Formula & Case & Theory & Remark & net spin magnetisation per cell [μ_B] & Maximum local spin moment [μ_B] \\
\hline
ε-indium(II) selenide & neutral In vacancy defect (Vac$_\text{In}$) (site 2 of 2), cell size N$_{atoms}$ = 32 & LDA & doubtful & 0.312 & 0.031 \\